Computed values

crystal; symmetry; system; functional; density of states within about 0.2 eV of the Fermi energy [states/eV per atom]
orthorhombic SnCuNi2; Amm2; +3.38% shear strain between [010] and [001]; LDA; 0.620